Formula & Symmetry & Method & ΔE$_{f}$ [eV atom⁻¹] \\
\hline
intermetallic Pd$_{2}$AgSn & Fm$\bar{3}$m, No. 225 & SevenNet-0 (machine-learned potential) & -0.39 \\
intermetallic Co$_{2}$CuAl & I4/mmm, No. 139 & OFR2 & -0.12 \\
titanium tantalum silicide (TiTa$_{2}$Si$_{2}$) & P4/mbm, No. 127 & DFT (r2SCAN) & -0.73 \\
TiTaCSe2 & P3m1 & rev-vdW-DF2 & -0.92 \\
Ba2In2O5 & P4/mmm & AM05 & -2.08 \\
Fe4ZrSi3 & P4/mmm & hybrid DFT (HSE06) & 0.00 \\
intermetallic Mo$_{6}$AlSn & Pm$\bar{3}$, No. 200 & DFT-PBEsol & -0.11 \\
MgGaAlSe$_{2}$STe & P1, No. 1 & PBEsol+D3 & -0.85 \\